Simulation summary

Crystal & Case & Theory & Remark & Result \\
\hline
hafnon (HfSiO4) & N at the O position (N_O), M_tot = 1 μ_B at q = +4, M_tot = 2 μ_B at q = +3 & DD-r2SCAN & it has rearranged away from the named sites; the same atoms are lower as another defect; one charge is never the lowest (negative U); the spin is unsure; one vibration describes it poorly; such values missed their lab check & accepting-mode phonon energy ħΩ for charge state +4, along the +4/+3 configuration coordinate 63 meV; Huang–Rhys factor S for relaxation in charge state +3 from the geometry of charge state +4 7.9; accepting-mode phonon energy ħΩ for charge state +3, along the +4/+3 configuration coordinate 55 meV; spectral width of the emission at T = 0 K (e⁻ capture, initial q = +4) 0.42 eV \\
monoclinic Ga2O3 & Ca at the Ga position (Ca_Ga), 6-coordinate Ga site, mean Ga–O bond length 2.00 Å, spin-only moments 2 μB (charge +1) and 1 μB (charge 0), charge 0 in a higher-lying local minimum & HSE06 & such values missed their lab check & accepting-mode phonon energy ħΩ for charge state +1, along the +1/0 configuration coordinate 29 meV; reorganisation energy λ for q = 0, starting at the q = +1 equilibrium geometry 1.21 eV; Huang–Rhys factor S for relaxation in charge state 0 from the geometry of charge state +1 29; accepting-mode phonon energy ħΩ for charge state 0, along the +1/0 configuration coordinate 36 meV \\